Task: estimate the GGA-PBEsol result for Pb₅SnTe₆ [C2/m, no. 12] (remark: doubtful).
Answer: electron effective mass m* 0.12 m₀